Within r²SCAN+rVV10, the band of the O-H stretch of OH bonded to Hf and Si (one mode per cell) at the reacting site before the step O-H* + O-Hf(OMe)3* → (O)2Hf(OMe)2* + MeOH (earlier: Hf(OMe)4 monomer binds at O-H and loses OMe as MeOH) on amorphous SiO2 surface carrying 4.1 × 10¹⁴ OH/cm² (cell area 1.5 nm²) (remark: not checked against measurements; one small patch, and a learned potential made the glass) is found to have an infrared intensity (per cell, field normal to the surface) of 5.1 km/mol.